{"formula": "IrFr2F6", "sg": "I4/mmm", "xc": "DFT (r2SCAN)", "net magnetic moment [μB/atom]": 0.11}
{"formula": "NaCuPtO4", "sg": "Imma", "xc": "DFT (r2SCAN)", "distance to the next valence band of its spin [eV]": 0.11}